{"compound": "Al4Sb3As", "space_group": "P-43m", "system": "Si substituting for Sb, 1 in 12", "method": "DFT (PBEsol)", "substitution energy [eV]": 1.01}
{"compound": "rhombohedral ordered Ga0.5Al1.5O3", "space_group": "R-3, #148", "system": "Pb incorporated on the Ga sublattice, 1/4 substitution", "method": "DFT (PBE)", "substitution energy [eV]": 4.91}
{"compound": "body-centered cubic gold", "system": "substitutional In dopant, 1/32 substitution", "method": "DFT (PBE)", "remark": "doubtful", "substitution energy [eV]": -0.24}
{"compound": "monoclinic ordered Ga0.25Al0.75N", "space_group": "Pm, #6", "system": "Zn incorporated on the Al sublattice (site 2 of 6), 1/12 substitution", "method": "DFT (PBEsol)", "substitution energy [eV]": 4.47}
{"compound": "monoclinic Pt3Si4Ti", "space_group": "Pm, #6", "system": "As incorporated on the Si sublattice (site 1 of 4), 1/16 substitution", "method": "DFT (PBE)", "substitution energy [eV]": 0.43}
{"compound": "In3GaS4", "space_group": "P3m1", "system": "Al substituting for In (site 3 of 3), 1 in 12", "method": "MACE-MPA-0+D3(BJ) (machine-learned potential)", "substitution energy [eV]": -0.52}
{"compound": "6H-zinc sulfide", "space_group": "P63mc, #186", "system": "Cl incorporated on the S sublattice (site 2 of 3), 1/18 substitution", "method": "PET-OMAD-S (machine-learned potential)", "substitution energy [eV]": 0.86}
{"compound": "MgAl2S4", "space_group": "Pnma", "system": "Hg substituting for Al (4-fold site), 1 in 8", "method": "PBEsol+D3(BJ)", "remark": "doubtful: it includes the strain energy of another functional's geometry", "substitution energy [eV]": 3.73}
{"compound": "W3GeSi5", "space_group": "Imm2", "system": "As substituting for Si (next to 5 Si and 5 W), 1 in 15", "method": "MACE-MPA-0 (machine-learned potential)", "substitution energy [eV]": 1.36}
{"compound": "orthorhombic GeHfO8Sn2", "space_group": "Immm, #71", "system": "Al incorporated on the Sn sublattice, 1/4 substitution", "method": "DFT (PBE)", "substitution energy [eV]": -1.18}
{"compound": "cubic PtTi2V", "space_group": "Fm-3m, #225", "system": "Zn incorporated on the Pt sublattice, 1/8 substitution", "method": "r2SCAN meta-GGA", "substitution energy [eV]": 1.86}
{"compound": "triclinic ordered W0.5Mo0.5TeS0.5Se0.5", "space_group": "P1, #1", "system": "Sn incorporated on the Mo sublattice (site 2 of 2), 1/4 substitution", "method": "r2SCAN+D3(BJ)", "substitution energy [eV]": 3.75}
{"compound": "gamma-gallium selenide", "system": "Bi incorporated on the Se sublattice (site 1 of 2), (0001)-oriented, in-plane biaxial strain of +2%, 1 of 14 sites doped", "method": "PBE+D3(BJ)", "substitution energy [eV]": 1.89}
{"compound": "tetragonal AlKTe2", "space_group": "I4/mcm, #140", "system": "Ge incorporated on the Al sublattice, (001)-oriented, in-plane biaxial strain of -2%, 1 of 8 sites doped", "method": "PBE+D3", "remark": "doubtful: it includes the strain energy of another functional's geometry", "substitution energy [eV]": 1.57}
{"compound": "trigonal CdO3Zn2", "space_group": "P3m1, #156", "system": "La incorporated on the Cd sublattice, 1/4 substitution", "method": "DFT (PBEsol)", "remark": "doubtful: it includes the strain energy of another functional's geometry", "substitution energy [eV]": -4.36}
{"compound": "rhombohedral As6Re4S3", "space_group": "R3m, #160", "system": "Nb incorporated on the Re sublattice (next to 3 As, 3 Re and 3 S), 1/8 substitution", "method": "MACE-MPA-0 (machine-learned potential)", "substitution energy [eV]": -0.51}